Simulation summary

Formula; Case; Functional; Remark; Result
reaction of F⁻(aq) with the low-k SiOCH model cluster Si(CH3)(OH)2-OSiH3 that breaks the Si–O bond; associative attack at 1 molar etchant, with 3 more water molecules included explicitly; PBE0-D3(BJ)/SMD//B3LYP-D4; "this method missed its lab check; the change with temperature is unreliable"; log10 of the Eyring rate constant per bond (s⁻¹) at 80 °C and 1 M etchant 1.3
cleavage of the Si–C bond of Si(OSiH3)3–CH3, a molecular model of a low-κ organosilicate dielectric, by a pair of HF molecules in water; 3 extra explicit H2O, [preassociated etchant] = 1 M, associative mechanism; ωB97M-V/C-PCM//B3LYP-D4; "this method missed its lab check; the change with temperature is unreliable"; log10 of the Eyring rate constant per bond (s⁻¹) at 80 °C and 1 M preassociated etchant -17.1
aqueous-phase reaction of HO2⁻ with the silicon cluster model Si(SiH3)F2-SiH3 that breaks the Si–Si bond but not the O–O bond; associative attack at 1 molar etchant, with 3 more water molecules included explicitly; DLPNO-CCSD(T)/CBS//B3LYP-D4 plus ωB97M-V/SMD solvation; "this method missed its lab check; the change with temperature is unreliable; rough, as its top isn't a saddle"; log10 of the Eyring rate constant per bond (s⁻¹) at 80 °C and 1 M etchant 3.1
aqueous oxidation of the Si-Si bond of Si(SiH3)(NH2)(OH)-SiH3 (a cluster model of silicon with nitrogen) by HO2⁻; with 3 extra water molecules treated explicitly, 1 mol L⁻¹ etchant, oxidation via a multistep mechanism; DLPNO-CCSD(T)/CBS//B3LYP-D4 plus ωB97M-V/SMD solvation; "this method missed its lab check; the change with temperature is unreliable"; log10 of the Eyring rate constant per bond (s⁻¹) at 80 °C and 1 M etchant 7.7
the aqueous cleavage of the Al-O bond of Al(OH)F(H2O)-OAl(OH)2(H2O) (a cluster model of Al2O3) by F⁻; 3 further explicit waters, etchant at 1 mol/L, a path on which the metal first binds the new group; PBE0-D3(BJ)/SMD//B3LYP-D4; "this method missed its lab check; the change with temperature is unreliable; the metal has fewer neighbors than in many solids, so may react far more easily than its film; the metal may hold too few waters; ωB97M-V's barriers on metals are below measured ones; forms with a further bridge, which can be much lower, were left out"; log10 of the Eyring rate constant per bond (s⁻¹) at 80 °C and 1 M etchant 8.7
the aqueous cleavage of the Si-O bond of SiF3-OSO2OH (a cluster model of SiO2 in sulfuric acid) by H3PO4; 3 further explicit waters, etchant at 1 mol/L, associative path; LC-ωPBE-D3(BJ)/SMD//B3LYP-D4; "this method missed its lab check; the change with temperature is unreliable"; "log10 of the Eyring rate constant per bond (s⁻¹) at 80 °C and 1 M etchant 7.6; log10 of the Eyring rate constant per bond (s⁻¹) at 160 °C and 1 M etchant 8.8"
the aqueous cleavage of the Ge-Ge bond of GeH(GeH3)(SiH3)-GeH3 (a cluster model of SiGe) by HF; 3 further explicit waters, etchant at 1 mol/L, direct path with no adduct; ωB97M-V/C-PCM//B3LYP-D4; "this method missed its lab check; the change with temperature is unreliable; ωB97M-V's barriers for Ge and SiGe are far above those from measured etch rates"; log10 of the Eyring rate constant per bond (s⁻¹) at 80 °C and 1 M etchant -14.8
aqueous-phase oxidation of Ge(SiH3)2F-SiH3 (a model cluster for SiGe) with H2O2 at the Ge-Si bond; with 3 extra water molecules treated explicitly, 1 mol L⁻¹ etchant, oxidation via a multistep mechanism; PBE0-D3(BJ)/SMD//B3LYP-D4; "this method missed its lab check; the change with temperature is unreliable; ωB97M-V's barriers for Ge and SiGe are far above those from measured etch rates"; log10 of the Eyring rate constant per bond (s⁻¹) at 80 °C and 1 M etchant -3.1
the aqueous cleavage of the Si-N bond of Si(OH)3-NHSi(OH)3 (a cluster model of silicon nitride) by HF2⁻; 3 further explicit waters, etchant at 1 mol/L, associative path; r²SCAN-D4/SMD//B3LYP-D4; "this method missed its lab check; the change with temperature is unreliable; ωB97M-V's Si-N barriers are far below those from measured etch rates"; log10 of the Eyring rate constant per bond (s⁻¹) at 80 °C and 1 M etchant 6.3
aqueous cleavage of the Si-N bond of Si(NH2)2-NH in the ring Si(NH2)2NH(SiH2NH) (a cluster model of silicon nitride) by HF with H3O⁺; 3 extra explicit H2O, [preassociated etchant] = 1 M, associative mechanism; PBE0-D3(BJ)/SMD//B3LYP-D4; "this method missed its lab check; the change with temperature is unreliable; ωB97M-V's Si-N barriers are far below those from measured etch rates"; log10 of the Eyring rate constant per bond (s⁻¹) at 80 °C and 1 M preassociated etchant 10.3
aqueous cleavage of the Si-N bond of Si(OH)3-NH2 (a cluster model of silicon nitride) by NH2OH (by its O); associative attack at 1 molar etchant, with 3 more water molecules included explicitly; PBE0-D3(BJ)/SMD//B3LYP-D4; "this method missed its lab check; the change with temperature is unreliable; ωB97M-V's Si-N barriers are far below those from measured etch rates"; log10 of the Eyring rate constant per bond (s⁻¹) at 80 °C and 1 M etchant 4.3
aqueous Ge-O scission with HF2⁻ as the etching species (Ge(OH)3-OGe(OH)3 cluster for GeO2); associative attack at 1 molar etchant, with 3 more water molecules included explicitly; PBE0-D3(BJ)/SMD//B3LYP-D4; "this method missed its lab check; the change with temperature is unreliable"; log10 of the Eyring rate constant per bond (s⁻¹) at 80 °C and 1 M etchant 8.3
breaking in water of the molybdenum–oxygen bond of MoO2(OH)-OMoO2OH, a cluster mimicking MoO3, by NH2OH binding through its own oxygen; 3 extra explicit H2O, [etchant] = 1 M, incoming ligand coordinates to the metal first; ωB97M-V/C-PCM//B3LYP-D4; "this method missed its lab check; the change with temperature is unreliable; rough, as its top isn't a saddle; the metal has fewer neighbors than in many solids, so may react far more easily than its film; the metal may hold too few waters; ωB97M-V's barriers on metals are below measured ones; forms with a further bridge, which can be much lower, were left out"; log10 of the Eyring rate constant per bond (s⁻¹) at 80 °C and 1 M etchant 4.9
aqueous Si-O scission with NH2O⁻ as the etching species (Si(OSiH3)(OH)2-OSiH3 cluster for SiO2); associative attack at 1 molar etchant, with 3 more water molecules included explicitly; LC-ωPBE-D3(BJ)/SMD//B3LYP-D4; "this method missed its lab check; the change with temperature is unreliable"; log10 of the Eyring rate constant per bond (s⁻¹) at 80 °C and 1 M etchant 3.2
breaking of the In-N bond in a cluster model of InN, InCl2(H2O)-NH2, on reaction with HF in the aqueous phase; 3 extra explicit H2O, [etchant] = 1 M, incoming ligand coordinates to the metal first; LC-ωPBE-D3(BJ)/SMD//B3LYP-D4; "this method missed its lab check; the change with temperature is unreliable; the metal has fewer neighbors than in many solids, so may react far more easily than its film; the metal may hold too few waters; ωB97M-V's barriers on metals are below measured ones"; log10 of the Eyring rate constant per bond (s⁻¹) at 80 °C and 1 M etchant 3.6
the aqueous oxidation of the Si-C bond of SiF3-CH3 (a cluster model of a low-k organosilicate) by H2SO5; 3 further explicit waters, etchant at 1 mol/L, its parts already together, multistep oxidation; LC-ωPBE-D3(BJ)/SMD//B3LYP-D4; "this method missed its lab check; the change with temperature is unreliable; B3LYP-D4 and ωB97M-V disagree, so the saddle may be misplaced"; "log10 of the Eyring rate constant per bond (s⁻¹) at 80 °C and 1 M preassociated etchant -14.8; log10 of the Eyring rate constant per bond (s⁻¹) at 130 °C and 1 M preassociated etchant -12.6"